DFT results

MgCu2V2O8 in C2/m, Nb substituting for V, 1 in 4
functional: r²SCAN
remark: not the ground state
density of states within about 0.4 eV of the Fermi energy: 0.044 states/eV per atom
spin polarisation in the vicinity of the Fermi level: -58.76 %
total magnetization of the cell: 4 Bohr magnetons
largest single-site spin moment (m_max): 0.616 Bohr magnetons

Ba2Cu2Cr2Te5S in Pm
functional: GGA-PBEsol
density of states within about 0.4 eV of the Fermi energy: 0.213 states/eV per atom
spin polarisation in the vicinity of the Fermi level: 56.86 %
largest single-site spin moment (m_max): 3.025 Bohr magnetons